Computed values

Compound & Symmetry & Functional & Remark & Result \\
\hline
AgCs2F6Rh & Fm-3m & r²SCAN-L & doubtful & harmonic average of the effective mass of holes over crystal directions 7.130 m₀ \\
Ba3O9PbZr2 & P-3m1 & WC & doubtful & harmonic average of the effective mass of holes over crystal directions 1.140 m₀ \\
Cu4Zn2Ge2Se5S3 & P1 & DFT-r2SCAN & - & harmonic average of the effective mass of holes over crystal directions 0.306 m₀; max. Γ phonon freq. (computed cell) 353.1 1/cm \\
Br2GaI & P-1 & rVV10 & - & harmonic average of the effective mass of holes over crystal directions 0.779 m₀; polycrystalline shear modulus in the Voigt-Reuss-Hill approximation 5.84 GPa; Hill-averaged Young's modulus 15.11 GPa; Poisson's ratio (Voigt–Reuss–Hill average) 0.293 \\
CsSbTe2 & R-3m & DFT-PBEsol & doubtful & harmonic average of the effective mass of holes over crystal directions 0.439 m₀ \\
Ba4Cd2BiAs3 & Cm & DFT-r2SCAN & - & harmonic average of the effective mass of holes over crystal directions 0.266 m₀; max. Γ phonon freq. (computed cell) 154.7 1/cm; enthalpy of mixing ΔH_mix from the Cmc21 end members Ba2CdBi2 and Ba2CdAs2 8.921 meV/atom \\
Ba2GaO6Ta & Fm-3m & DFT-r2SCAN & doubtful & harmonic average of the effective mass of holes over crystal directions 1.299 m₀ \\
CdMgTe3Zn & P1 & DFT-r2SCAN & - & harmonic average of the effective mass of holes over crystal directions 0.301 m₀; polycrystalline shear modulus in the Voigt-Reuss-Hill approximation 16.67 GPa; Hill-averaged Young's modulus 44.18 GPa; Poisson's ratio (Voigt–Reuss–Hill average) 0.325; longitudinal sound speed in the polycrystalline material 3.586 km s⁻¹ \\